DFT results

- Hg₂GeSiP₄ (space group I4̄): HSE06 with spin-orbit coupling where it matters, at 300 K HSE06 hole DOS mass 0.38 mₑ